Task: estimate the transition-state theory on optB88-vdW//r²SCAN+rVV10 result for butanethiol adsorbed on SiO2(101) (α-cristobalite, NH2 coverage 4.9 nm⁻²) (slab cell with a surface area of 1.63 nm²) (remark: not checked against measurements; the slab has a lower form; the surface is metastable, as it has a lower form).
Answer: Arrhenius E_des for intact molecular desorption at 250 °C 0.69 eV, log10 of the first-order rate constant for molecular desorption in s⁻¹ at 150 °C 8.8, log10 of the first-order rate constant for molecular desorption in s⁻¹ at 250 °C 10.4, log10 of the first-order rate constant for molecular desorption in s⁻¹ at 350 °C 11.5 and log10 of the first-order rate constant for molecular desorption in s⁻¹ at 450 °C 12.2

Q: What does transition-state theory on r²SCAN+rVV10 give for tricarbonyl(cycloheptatriene)molybdenum adsorbed on a full inhibitor layer of 3-hexyne (bound by hexyne → C6H9* + ½ H2; 3.4 per nm²) on W (110), bare (slab cell with a surface area of 1.48 nm²) (remark: not checked against measurements; with estimated vibrations)?
A: The Arrhenius E_des for intact molecular desorption at 250 °C is 0.51 eV, the log₁₀ of the Arrhenius prefactor for desorption of the intact molecule, in s⁻¹, at 250 °C is 17.9, the log10 of the first-order rate constant for molecular desorption in s⁻¹ at 150 °C is 11.8 and the log10 of the first-order rate constant for molecular desorption in s⁻¹ at 250 °C is 13.0.

Task: estimate the transition-state theory on r²SCAN+rVV10 result for isopropoxodimethylaluminium adsorbed on a full inhibitor layer of acetylacetone (enol) (bound by Hacac → C5H7O2* + ½ H2; 2.5 per nm²), less one molecule per cell, on Ru (0001), bare (slab cell with a surface area of 1.57 nm²) (remark: not checked against measurements; with estimated vibrations).
Answer: Arrhenius E_des for intact molecular desorption at 250 °C 1.74 eV, log₁₀ of the Arrhenius prefactor for desorption of the intact molecule, in s⁻¹, at 250 °C 19.6, log10 of the first-order rate constant for molecular desorption in s⁻¹ at 150 °C -1.1, log10 of the first-order rate constant for molecular desorption in s⁻¹ at 250 °C 2.9 and log10 of the first-order rate constant for molecular desorption in s⁻¹ at 350 °C 5.6

Q: What does transition-state theory on ωB97M-V//r²SCAN+rVV10 give for bis(ethylcyclopentadienyl)ruthenium adsorbed on a full inhibitor layer of benzoic acid (bound by PhCOOH + NH2* → C7H5O2* + NH3; 4.3 per nm²), less one molecule per cell, on amorphous Si3N4 with 4.3 NH2 and 4.3 NH per nm² (1.16 nm² cell) (remark: not checked against measurements; one patch of a glass that a learned potential made; the slab has a lower form; with estimated vibrations)?
A: The Arrhenius E_des for intact molecular desorption at 250 °C is 0.89 eV, the log10 of the first-order rate constant for molecular desorption in s⁻¹ at 150 °C is 7.6, the log10 of the first-order rate constant for molecular desorption in s⁻¹ at 250 °C is 9.7 and the log10 of the first-order rate constant for molecular desorption in s⁻¹ at 350 °C is 11.0.